| compound | space group | theory | remark | result |
|---|---|---|---|---|
| L10 AgAu | P4/mmm | PET-MAD-S 1.6 (machine-learned potential) | - | polycrystalline shear modulus in the Voigt-Reuss-Hill approximation 27.66 GPa; modulus of elasticity (Hill average) 76.25 GPa; ΔH_mix from the Fm-3m end members Au and Ag -51.97 meV/atom |
| chalcopyrite BeSiAs2 | I-42d | DFT-r2SCAN | - | polycrystalline shear modulus in the Voigt-Reuss-Hill approximation 63.45 GPa; modulus of elasticity (Hill average) 152.3 GPa; C11 147.0 GPa; C12 52.66 GPa; C13 53.20 GPa; C33 149.4 GPa |
| LiNbO3-type manganese metastannate | - | rigid-ion Morse (force field) | not the ground state | polycrystalline shear modulus in the Voigt-Reuss-Hill approximation 90.34 GPa; modulus of elasticity (Hill average) 229.5 GPa; C11 285.6 GPa; C12 104.5 GPa; C13 114.7 GPa; C33 258.6 GPa |
| gallium aluminum indium oxide (Ga2AlInO6) | R3 | SevenNet-0+D3(BJ) (machine-learned potential) | - | polycrystalline shear modulus in the Voigt-Reuss-Hill approximation 80.15 GPa; modulus of elasticity (Hill average) 211.2 GPa; highest zone-center phonon frequency of the computed cell 661.1 1/cm; ΔH_mix relative to GaAlO3 (R-3) and GaInO3 (R-3) 27.22 meV/atom; Poisson's ratio (Voigt–Reuss–Hill average) 0.317; longitudinal wave speed cL in a polycrystal 6.989 km/s |